PaF5 in I4/m / r2SCAN shifted to the HSE06 gap + spin-orbit coupling / photon energy at which the direct absorption coefficient reaches 1 μm⁻¹ 6.38 eV / calculated absorption onset relative to the band gap 0.19 eV / photon energy at which the direct absorption coefficient reaches 10 μm⁻¹ 7.50 eV / direct absorption coefficient at 589 nm 0.00 per μm / photovoltaic efficiency limit of a 0.5 μm film from direct optical transitions 0.0 %
MoEuO4F in P21/c / r2SCAN shifted to the HSE06 gap / photon energy at which the direct absorption coefficient reaches 1 μm⁻¹ 3.68 eV / calculated absorption onset relative to the band gap 0.09 eV / photon energy at which the direct absorption coefficient reaches 10 μm⁻¹ 3.83 eV / direct absorption coefficient at 589 nm 0.00 per μm / photovoltaic efficiency limit of a 0.5 μm film from direct optical transitions 0.6 %
BiSO4F in C2/m / r2SCAN shifted to the HSE06 gap / photon energy at which the direct absorption coefficient reaches 1 μm⁻¹ 5.70 eV / calculated absorption onset relative to the band gap 0.03 eV / photon energy at which the direct absorption coefficient reaches 10 μm⁻¹ 6.16 eV / direct absorption coefficient at 589 nm 0.00 per μm / photovoltaic efficiency limit of a 0.5 μm film from direct optical transitions 0.0 %
Rb3Ac2BiS6 in C2/m / r2SCAN shifted to the HSE06 gap + spin-orbit coupling / photon energy at which the direct absorption coefficient reaches 1 μm⁻¹ 3.20 eV / calculated absorption onset relative to the band gap 0.02 eV / photon energy at which the direct absorption coefficient reaches 10 μm⁻¹ 3.20 eV / direct absorption coefficient at 589 nm 0.00 per μm / photovoltaic efficiency limit of a 0.5 μm film from direct optical transitions 2.8 %
CaCsICl2 in P4/mmm / r2SCAN shifted to the HSE06 gap + spin-orbit coupling / photon energy at which the direct absorption coefficient reaches 1 μm⁻¹ 5.77 eV / calculated absorption onset relative to the band gap 0.13 eV / photon energy at which the direct absorption coefficient reaches 10 μm⁻¹ 6.17 eV / direct absorption coefficient at 589 nm 0.00 per μm / photovoltaic efficiency limit of a 0.5 μm film from direct optical transitions 0.0 %
Nb2Sr4O9 in P63/m / r2SCAN shifted to the HSE06 gap / photon energy at which the direct absorption coefficient reaches 1 μm⁻¹ 5.55 eV / calculated absorption onset relative to the band gap 0.14 eV / photon energy at which the direct absorption coefficient reaches 10 μm⁻¹ 6.06 eV / direct absorption coefficient at 589 nm 0.00 per μm / photovoltaic efficiency limit of a 0.5 μm film from direct optical transitions 0.0 %
CsK2Fe3P4O14Cl in P-1 / r2SCAN+U shifted to the HSE06 gap / photon energy at which the direct absorption coefficient reaches 1 μm⁻¹ 4.30 eV / calculated absorption onset relative to the band gap 0.33 eV / photon energy at which the direct absorption coefficient reaches 10 μm⁻¹ 6.26 eV / direct absorption coefficient at 589 nm 0.00 per μm / photovoltaic efficiency limit of a 0.5 μm film from direct optical transitions 0.0 %
V3GaZn2O8 in R-3 / r2SCAN+U shifted to the HSE06 gap / photon energy at which the direct absorption coefficient reaches 1 μm⁻¹ 3.11 eV / calculated absorption onset relative to the band gap 0.02 eV / photon energy at which the direct absorption coefficient reaches 10 μm⁻¹ 3.11 eV / direct absorption coefficient at 589 nm 0.00 per μm / photovoltaic efficiency limit of a 0.5 μm film from direct optical transitions 3.3 %
AgNa2Br3 in Immm / r2SCAN+rVV10 shifted to the HSE06 gap / photon energy at which the direct absorption coefficient reaches 1 μm⁻¹ 4.83 eV / calculated absorption onset relative to the band gap 1.31 eV / photon energy at which the direct absorption coefficient reaches 10 μm⁻¹ 5.10 eV / direct absorption coefficient at 589 nm 0.00 per μm / photovoltaic efficiency limit of a 0.5 μm film from direct optical transitions 0.0 %
Zn2HfO4 in C2/m / r2SCAN shifted to the HSE06 gap / photon energy at which the direct absorption coefficient reaches 1 μm⁻¹ 4.62 eV / calculated absorption onset relative to the band gap 0.07 eV / photon energy at which the direct absorption coefficient reaches 10 μm⁻¹ 5.72 eV / direct absorption coefficient at 589 nm 0.00 per μm / photovoltaic efficiency limit of a 0.5 μm film from direct optical transitions 0.0 %
Fe2KCsBr8 in P-1 / r2SCAN+U+rVV10 shifted to the HSE06 gap / photon energy at which the direct absorption coefficient reaches 1 μm⁻¹ 3.07 eV / calculated absorption onset relative to the band gap 0.03 eV / photon energy at which the direct absorption coefficient reaches 10 μm⁻¹ 3.17 eV / direct absorption coefficient at 589 nm 0.00 per μm / photovoltaic efficiency limit of a 0.5 μm film from direct optical transitions 3.9 %
YbNaCl4 in P2/c / r2SCAN+rVV10 shifted to the HSE06 gap / photon energy at which the direct absorption coefficient reaches 1 μm⁻¹ 3.26 eV / calculated absorption onset relative to the band gap 0.01 eV / photon energy at which the direct absorption coefficient reaches 10 μm⁻¹ 3.28 eV / direct absorption coefficient at 589 nm 0.00 per μm / photovoltaic efficiency limit of a 0.5 μm film from direct optical transitions 2.5 %
PaGaRbBr6 in P-31c / r2SCAN+rVV10 shifted to the HSE06 gap / photon energy at which the direct absorption coefficient reaches 1 μm⁻¹ 4.72 eV / calculated absorption onset relative to the band gap 1.33 eV / photon energy at which the direct absorption coefficient reaches 10 μm⁻¹ 4.86 eV / direct absorption coefficient at 589 nm 0.00 per μm / photovoltaic efficiency limit of a 0.5 μm film from direct optical transitions 0.1 %
C9H12ClN in P-1 / r2SCAN+rVV10 shifted to the HSE06 gap / photon energy at which the direct absorption coefficient reaches 1 μm⁻¹ 3.96 eV / calculated absorption onset relative to the band gap 0.04 eV / photon energy at which the direct absorption coefficient reaches 10 μm⁻¹ 4.18 eV / direct absorption coefficient at 589 nm 0.00 per μm / photovoltaic efficiency limit of a 0.5 μm film from direct optical transitions 0.0 %
ErCaRbBr6 in P-31c / r2SCAN+rVV10 shifted to the HSE06 gap (remark: 4f levels left out) / photon energy at which the direct absorption coefficient reaches 1 μm⁻¹ 6.02 eV / calculated absorption onset relative to the band gap 0.03 eV / photon energy at which the direct absorption coefficient reaches 10 μm⁻¹ 6.12 eV / direct absorption coefficient at 589 nm 0.00 per μm / photovoltaic efficiency limit of a 0.5 μm film from direct optical transitions 0.0 %
Ag2TiI6O18 in R-3 / r2SCAN shifted to the HSE06 gap / photon energy at which the direct absorption coefficient reaches 1 μm⁻¹ 3.99 eV / calculated absorption onset relative to the band gap 0.11 eV / photon energy at which the direct absorption coefficient reaches 10 μm⁻¹ 4.26 eV / direct absorption coefficient at 589 nm 0.00 per μm / photovoltaic efficiency limit of a 0.5 μm film from direct optical transitions 0.0 %